{"formula": "Y2AgGa", "sg": "P21/m", "xc": "DFT (r2SCAN)", "magnetic moment [μB/atom]": 0.0}
{"formula": "Ba2Mn3CuAs3Te", "sg": "P4/nmm", "xc": "DFT (r2SCAN)", "magnetic moment [μB/atom]": 0.0}
{"formula": "Li3Cd8VS12", "sg": "P-4", "xc": "DFT (r2SCAN)", "magnetic moment [μB/atom]": 0.0}
{"formula": "CuMoN₄Zr₂", "sg": "P-6m2", "xc": "DFT (r2SCAN)", "remark": "the magnetic order is undecided", "magnetic moment [μB/atom]": 0.1}